Task: estimate the WC result for ZrIr2Zn (space group P4/mmm) (biaxial ε_∥ = +1.5%, (110) plane).
Answer: electronic density of states near the Fermi level (within about 0.2 eV) 0.237 states/eV per atom and avg. Fermi velocity v_F 5.623 10⁵ m/s

Q: What does PBEsol give for ScInO (space group R-3m)?
A: The electronic density of states near the Fermi level (within about 0.2 eV) is 0.355 states/eV per atom, the orientationally averaged unscreened plasma frequency is 4.536 eV, the ab-plane unscreened plasma frequency is 5.407 eV, the ħω_p,c is 1.803 eV, the ρ × λ (directional average) is 16.82 10⁻¹⁶ Ω m² and the ρλ perpendicular to the c-axis is 13.06 10⁻¹⁶ Ω m².

Q: What does HSE06 give for Mg3Pt2In (space group P4/mmm)?
A: The electronic density of states near the Fermi level (within about 0.2 eV) is 0.230 states/eV per atom.

Task: estimate the LDA result for La2Co2PbSi (space group P4mm).
Answer: electronic density of states near the Fermi level (within about 0.2 eV) 0.992 states/eV per atom, near-E_F spin polarization -7.85 % and maximum local spin moment 0.733 Bohr magnetons

Task: estimate the PBEsol result for TaWV2C4 (space group P2/m).
Answer: electronic density of states near the Fermi level (within about 0.2 eV) 0.447 states/eV per atom, modulus of rigidity (Hill average) 223.1 GPa, Hill-averaged Young's modulus 549.2 GPa, isotropic Poisson ratio (VRH) 0.231, polycrystalline P-wave velocity 7.609 km s⁻¹ and isotropic aggregate V_S 4.501 km s⁻¹

Task: estimate the r²SCAN+rVV10 result for TaMo2Mn (space group Immm).
Answer: electronic density of states near the Fermi level (within about 0.2 eV) 0.581 states/eV per atom and avg. Fermi velocity v_F 5.978 10⁵ m/s

Q: What does vdW-DF3-opt1 give for ε1-Cu3Ge (ε_[001] = -1%, uniaxial)?
A: The electronic density of states near the Fermi level (within about 0.2 eV) is 0.271 states/eV per atom, the strain energy per atom is 0.471 meV atom⁻¹ and the σ_uniaxial (tensile > 0) is -0.995 GPa.

Q: What does HSE03 give for Nb5Ru (space group P4/mmm)?
A: The electronic density of states near the Fermi level (within about 0.2 eV) is 0.720 states/eV per atom.

Task: estimate the r2SCAN result for AgLiCdO2 (space group P3m1).
Answer: electronic density of states near the Fermi level (within about 0.2 eV) 0.373 states/eV per atom

Task: estimate the PBEsol result for Ni2PtPd (space group P4/mmm).
Answer: electronic density of states near the Fermi level (within about 0.2 eV) 1.581 states/eV per atom, avg. Fermi velocity v_F 2.662 10⁵ m/s, near-E_F spin polarization -58.26 % and maximum local spin moment 0.741 Bohr magnetons

Task: estimate the PBEsol result for NbSi (space group Pnma).
Answer: electronic density of states near the Fermi level (within about 0.2 eV) 0.558 states/eV per atom and total energy with respect to the Cmcm structure 15.44 meV atom⁻¹

Task: estimate the MS-PBEl result for Ti2WAl5 (space group Pmmm).
Answer: electronic density of states near the Fermi level (within about 0.2 eV) 0.553 states/eV per atom

Task: estimate the r2SCAN result for YSc2InN (space group P4/mmm) (+0.75% uniaxial strain along [110]).
Answer: electronic density of states near the Fermi level (within about 0.2 eV) 0.475 states/eV per atom, strain energy per atom 0.735 meV atom⁻¹ and σ_uniaxial (tensile > 0) 1.611 GPa

Q: What does PBEsol give for Pt7Ni (space group Fm-3m) (remark: doubtful)?
A: The electronic density of states near the Fermi level (within about 0.2 eV) is 1.668 states/eV per atom.

Task: estimate the HSE12s result for WZrSi2 (space group P2_1/m).
Answer: electronic density of states near the Fermi level (within about 0.2 eV) 0.226 states/eV per atom

Task: estimate the TM result for YSc2S3 (space group P-3m1).
Answer: electronic density of states near the Fermi level (within about 0.2 eV) 0.480 states/eV per atom